Simulation summary

InGaZnO4 in a low-density amorphous state at 4.75 g/cm³, O atom (neighbours Ga at 1.87 Å (which has 4 O), In at 2.06 Å (3 O), In at 2.18 Å (5 O); 3.45 Å from the defect) at an O vacancy holding one H (charge 0; as H on metal; the missing O was bonded to 2 In and 1 Zn; nearest metals In at 1.6 Å, Zn at 2.4 Å, In at 2.4 Å, Ga at 3.0 Å and In at 3.7 Å)
functional: HSE06 on r2SCAN geometries
remark: not checked against measurements; a learned potential made the glass; it may ionize in a larger cell; this form is never the stable one in HSE06
¹⁷O isotropic hfcc: -50.9 MHz
¹⁷O hyperfine tensor eigenvalue closest to zero: -41.6 MHz
¹⁷O hyperfine coupling A_yy (intermediate-magnitude principal value): -42.1 MHz
¹⁷O hyperfine coupling A_zz (largest-magnitude principal value): -68.9 MHz

a-In–Ga–Zn–O with cation ratio In:Ga:Zn = 3:2:1, O atom (neighbours Ga at 1.85 Å (which has 4 O), Ga at 1.90 Å (3 O), Zn at 1.91 Å (3 O); 2.63 Å from the defect) at an O vacancy with one H 3.4 Å away (charge 0; as H on metal; the missing O was bonded to 1 Ga and 3 Zn; the metals nearest to the vacant site are Zn at 1.7 Å, Ga at 1.8 Å, Zn at 2.0 Å, In at 3.2 Å and Ga at 3.5 Å)
functional: r²SCAN
remark: not checked against measurements; a learned potential made the glass; this form is never the stable one in HSE06
¹⁷O isotropic hfcc: -41.6 MHz
¹⁷O hyperfine tensor eigenvalue closest to zero: -29.5 MHz
¹⁷O hyperfine coupling A_yy (intermediate-magnitude principal value): -29.6 MHz
¹⁷O hyperfine coupling A_zz (largest-magnitude principal value): -65.7 MHz

In-Zn-O in the amorphous phase (In:Zn at. ratio 2:1), O atom (neighbours In at 2.14 Å (which has 5 O), In at 2.23 Å (6 O), In at 2.30 Å (6 O), In at 2.33 Å (4 O); 2.84 Å from the defect) at an O vacancy with one H 3.3 Å away (charge 0; as H on metal; the missing O was bonded to 1 In and 2 Zn; the metals nearest to the vacant site are In at 2.0 Å, In at 2.0 Å, In at 2.6 Å, In at 2.7 Å and In at 3.8 Å)
functional: LAK on r2SCAN geometries
remark: not checked against measurements; a learned potential made the glass; it may ionize in a larger cell; this form is never the stable one in HSE06
¹⁷O isotropic hfcc: -53.1 MHz
¹⁷O hyperfine tensor eigenvalue closest to zero: -44.1 MHz
¹⁷O hyperfine coupling A_yy (intermediate-magnitude principal value): -44.3 MHz
¹⁷O hyperfine coupling A_zz (largest-magnitude principal value): -70.9 MHz

Ga-Zn-O in the amorphous phase (Ga:Zn at. ratio 2:1), O atom (neighbours Ga at 1.92 Å (which has 4 O), Ga at 2.00 Å (4 O), Ga at 2.05 Å (5 O), Zn at 2.20 Å (4 O); 2.88 Å from the defect) at an O vacancy (charge +1; the missing O was bonded to 3 Ga; nearest metals Ga at 1.6 Å, Ga at 2.1 Å, Ga at 2.2 Å, Ga at 3.1 Å and Zn at 3.3 Å)
functional: LAK on r2SCAN geometries
remark: not checked against measurements; a learned potential made the glass; this form is never the stable one in HSE06
¹⁷O isotropic hfcc: -34.0 MHz
¹⁷O hyperfine tensor eigenvalue closest to zero: -24.5 MHz
¹⁷O hyperfine coupling A_yy (intermediate-magnitude principal value): -24.7 MHz
¹⁷O hyperfine coupling A_zz (largest-magnitude principal value): -52.9 MHz

a-In–Ga–Zn–O with cation ratio In:Ga:Zn = 5:1:6, O atom (neighbours Zn at 2.02 Å (which has 4 O), In at 2.05 Å (4 O), In at 2.07 Å (4 O); 2.67 Å from the defect) at an O vacancy (charge +1; the missing O was bonded to 2 In and 2 Zn; nearest metals Zn at 2.1 Å, In at 2.1 Å, Zn at 2.2 Å, In at 2.3 Å and Ga at 3.7 Å)
functional: r²SCAN
remark: not checked against measurements; a learned potential made the glass; the structure isn't a minimum in HSE06; it may ionize in a larger cell; this form is never the stable one in HSE06
¹⁷O isotropic hfcc: -89.0 MHz
¹⁷O hyperfine tensor eigenvalue closest to zero: -71.0 MHz
¹⁷O hyperfine coupling A_yy (intermediate-magnitude principal value): -72.0 MHz
¹⁷O hyperfine coupling A_zz (largest-magnitude principal value): -126 MHz